amorphous In-Ga-Zn-O (In:Ga:Zn = 3:1:1), Zn atom (bonded to 4 O; 3.62 Å from the defect) at an O vacancy holding one H (charge +1; as H on metal; the missing O was bonded to 3 In and 1 Zn; nearest metals In at 2.1 Å, In at 2.2 Å, Zn at 2.6 Å, In at 2.7 Å and Zn at 2.9 Å) by r²SCAN (remark: such values missed their lab check; a learned potential made the glass) → C_Q (e²qQ/h) of ⁶⁷Zn 14.6 MHz, quadrupolar asymmetry 0.56
amorphous In-Ga-Zn oxide (In:Ga:Zn = 1:4:1), Zn atom (bonded to 4 O; 3.91 Å from the defect) at an O vacancy holding one H (charge -1; as H on metal; the missing O was bonded to 2 Ga and 1 Zn; nearest metals Ga at 1.5 Å, Ga at 1.5 Å, Zn at 2.1 Å, Zn at 3.5 Å and Zn at 3.6 Å) by LAK on r2SCAN geometries (remark: such values missed their lab check; a learned potential made the glass; metals trap two of the electrons, and in HSE06 such forms are almost never as stable as charge +1; the sign means little, as η is near 1) → C_Q (e²qQ/h) of ⁶⁷Zn -13.7 MHz
amorphous In-Ga-Zn oxide (In:Ga:Zn = 5:1:6), Zn atom (bonded to 5 O at 1.95 to 2.29 Å), defect-free, quenched sample 7 by LAK on r2SCAN geometries (remark: such values missed their lab check; a learned potential made the glass) → C_Q (e²qQ/h) of ⁶⁷Zn -27.2 MHz
amorphous In-Ga-Zn oxide (In:Ga:Zn = 2:1:3), Zn atom (bonded to 4 O; 3.67 Å from the defect) at an O vacancy holding one H (charge -1; as H on metal; the missing O was bonded to 3 In and 1 Zn; nearest metals In at 2.0 Å, In at 2.1 Å, Zn at 2.4 Å, Zn at 3.2 Å and Zn at 3.2 Å) by r²SCAN (remark: such values missed their lab check; a learned potential made the glass; it may ionize in a larger cell; metals trap two of the electrons, and in HSE06 such forms are almost never as stable as charge +1; includes a lasting rearrangement of the glass) → C_Q (e²qQ/h) of ⁶⁷Zn -21.9 MHz, quadrupolar asymmetry 0.03
amorphous In-Ga-Zn-O (In:Ga:Zn = 4:1:1), Zn atom (bonded to 4 O; 2.89 Å from the defect) at an O vacancy holding one H (charge -1; as H on metal; the missing O was bonded to 2 In, 1 Ga and 1 Zn; nearest metals In at 1.7 Å, Ga at 1.8 Å, Zn at 2.3 Å, In at 2.5 Å and Zn at 3.8 Å) by LAK on r2SCAN geometries (remark: such values missed their lab check; a learned potential made the glass; metals trap two of the electrons, and in HSE06 such forms are almost never as stable as charge +1) → C_Q (e²qQ/h) of ⁶⁷Zn -23.5 MHz
amorphous In-Ga-Zn-O (In:Ga:Zn = 1:1:4), Zn atom (bonded to 4 O; 3.17 Å from the defect) at interstitial H (charge -1; as H on metal; nearest metals Zn at 1.9 Å, In at 1.9 Å, Zn at 2.2 Å, Zn at 2.5 Å and Zn at 3.2 Å) by r²SCAN (remark: such values missed their lab check; a learned potential made the glass; usually not the lowest form at this charge; includes a lasting rearrangement of the glass; the sign means little, as η is near 1) → C_Q (e²qQ/h) of ⁶⁷Zn -14.9 MHz, quadrupolar asymmetry 0.92
amorphous gallium-zinc oxide (1:5 Ga:Zn), Zn atom (bonded to 4 O at 1.94 to 2.05 Å), defect-free quenched configuration #3 by r2SCAN with semicore states (remark: such values missed their lab check; a learned potential made the glass) → C_Q (e²qQ/h) of ⁶⁷Zn -15.3 MHz
amorphous In-Zn oxide (In:Zn = 1:5), Zn atom (bonded to 4 O; 3.35 Å from the defect) at interstitial H (charge -1; as H on metal; nearest metals Zn at 1.6 Å, Zn at 1.9 Å, Zn at 2.1 Å, Zn at 3.0 Å and Zn at 3.1 Å) by r²SCAN (remark: such values missed their lab check; a learned potential made the glass; usually not the lowest form at this charge) → C_Q (e²qQ/h) of ⁶⁷Zn -19.9 MHz, quadrupolar asymmetry 0.85
amorphous In-Ga-Zn-O (In:Ga:Zn = 1:3:6), Zn atom (bonded to 4 O at 1.90 to 2.00 Å), defect-free quenched configuration #8 by LAK on r2SCAN geometries (remark: such values missed their lab check; a learned potential made the glass) → C_Q (e²qQ/h) of ⁶⁷Zn -15.6 MHz
amorphous In-Ga-Zn-O (In:Ga:Zn = 1:2:1), Zn atom (neighbours O at 1.90, 2.00, 2.01 and 2.08 Å; nearest metal Ga at 2.79 Å; 2.09 Å from the defect) at an O vacancy (charge +2; the missing O was bonded to 1 In and 2 Zn; nearest metals Zn at 2.0 Å, In at 2.0 Å, Zn at 2.1 Å, Ga at 3.5 Å and In at 3.7 Å) by r²SCAN (remark: such values missed their lab check; a learned potential made the glass; includes a lasting rearrangement of the glass) → C_Q (e²qQ/h) of ⁶⁷Zn 22.0 MHz, quadrupolar asymmetry 0.77
amorphous gallium-zinc oxide (1:2 Ga:Zn), Zn atom (bonded to 4 O; 3.31 Å from the defect) at an O vacancy holding two H (charge 0; as two H on metals; the missing O was bonded to 1 Ga and 3 Zn; nearest metals Ga at 1.7 Å, Zn at 2.2 Å, Zn at 2.4 Å, Zn at 2.5 Å and Zn at 3.3 Å) by LAK on r2SCAN geometries (remark: such values missed their lab check; a learned potential made the glass; includes a lasting rearrangement of the glass) → C_Q (e²qQ/h) of ⁶⁷Zn -13.4 MHz
a-InGaZnO4 at a low density of 5.24 g/cm³, Zn atom (neighbours O at 1.91, 1.98 and 2.05 Å; H at 1.62 Å; nearest metal Zn at 2.76 Å; 1.62 Å from the defect) at an O vacancy with one H 2.6 Å away (charge -1; as H on metal; the missing O was bonded to 2 In and 2 Zn; the metals nearest to the vacant site are In at 1.6 Å, In at 2.0 Å, Zn at 2.2 Å, Zn at 2.3 Å and Ga at 3.4 Å) by HSE06 on r2SCAN geometries (remark: such values missed their lab check; a learned potential made the glass; metals trap two of the electrons, and in HSE06 such forms are almost never as stable as charge +1; the sign means little, as η is near 1) → C_Q (e²qQ/h) of ⁶⁷Zn 24.5 MHz, quadrupolar asymmetry 0.90
amorphous In-Ga-Zn oxide (In:Ga:Zn = 1:3:2), Zn atom (bonded to 4 O; 3.45 Å from the defect) at interstitial H (charge +1; as a hydroxyl; nearest metals Zn at 2.4 Å, In at 2.5 Å, Zn at 2.6 Å, Ga at 2.8 Å and Zn at 3.5 Å) by r²SCAN (remark: such values missed their lab check; a learned potential made the glass) → C_Q (e²qQ/h) of ⁶⁷Zn 12.8 MHz, quadrupolar asymmetry 0.58
amorphous indium-zinc oxide (1:3 In:Zn), Zn atom (bonded to 4 O at 2.01 to 2.06 Å), defect-free quenched configuration #5 by r2SCAN with semicore states (remark: such values missed their lab check; a learned potential made the glass) → C_Q (e²qQ/h) of ⁶⁷Zn 18.1 MHz
amorphous In-Ga-Zn oxide (In:Ga:Zn = 4:2:3), Zn atom (bonded to 5 O; 3.58 Å from the defect) at an O vacancy holding one H (charge -1; as H on metal; the missing O was bonded to 1 In, 1 Ga and 1 Zn; nearest metals Ga at 1.8 Å, Zn at 2.5 Å, In at 2.6 Å, Zn at 3.0 Å and In at 3.5 Å) by LAK on r2SCAN geometries (remark: such values missed their lab check; a learned potential made the glass; it may ionize in a larger cell; metals trap two of the electrons, and in HSE06 such forms are almost never as stable as charge +1; the sign means little, as η is near 1) → C_Q (e²qQ/h) of ⁶⁷Zn -12.9 MHz
amorphous Ga-Zn oxide (Ga:Zn = 1:1), Zn atom (bonded to 5 O; 3.70 Å from the defect) at an O vacancy with one H 2.2 Å away (charge -1; as H on metal; the missing O was bonded to 1 Ga and 3 Zn; the metals nearest to the vacant site are Ga at 1.5 Å, Zn at 1.7 Å, Zn at 1.8 Å, Zn at 2.0 Å and Ga at 3.3 Å) by LAK on r2SCAN geometries (remark: such values missed their lab check; a learned potential made the glass; metals trap two of the electrons) → C_Q (e²qQ/h) of ⁶⁷Zn -18.5 MHz